{"formula": "underdense amorphous InGaZnO4 of density 5.24 g/cm³", "case": "O atom (bonded to 2 Ga and 1 Zn; 2.96 Å from the defect) at an O vacancy holding two H (charge +2; as one H on metal and a hydroxyl; the missing O was bonded to 2 Ga and 2 Zn; nearest metals Ga at 1.8 Å, Ga at 1.9 Å, Zn at 2.6 Å, Zn at 3.4 Å and Zn at 3.6 Å)", "xc": "r2SCAN", "remark": "not checked against measurements; a learned potential made the glass; includes a lasting rearrangement of the glass; without the cell's charged background, about 0.2 eV higher per unit of positive charge; with the core hole its sign may differ", "initial-state O 1s binding-energy shift (relative to its element's mean in the defect-free film) [eV]": 0.52, "initial-state O 1s binding-energy shift (relative to the same atom without the defect) [eV]": 0.13}